* I-42d ZnGeP2(110) on Pm-3m LaAlO3(110): r²SCAN+rVV10 with HSE06 band edges valence band step from the substrate to the film 3.41 eV, conduction band step from the substrate to the film 0.412 eV